Calculated properties

| Compound | Method | Reaction barrier measured from the adsorbed reactant [eV] |
|---|---|---|
| the reaction CH2NC(CH3)NC* → CH3CNCH2* + CN* on Ni-terminated δ-Ni2Si(100) (axes b < a < c) | RPBE//rev-vdW-DF2 | 0.72 |